{"compound": "the second intermediate in the aqueous cleavage of the Hf-N bond of HfF3-NH2 (a cluster model of the oxidised surface of a nitride of Hf) by HF2⁻", "system": "3 further explicit waters, etchant at 1 mol/L, a path on which the metal first binds the new group; at this point: with the bond whole and a new group other than water on the metal", "method": "ωB97M-V/SMD//B3LYP-D4", "Wiberg bond order between the central Hf and the leaving N": 0.36, "IAO-derived charge of the hafnium center [e]": 1.88, "leaving N atom charge (IAO) [e]": -0.81}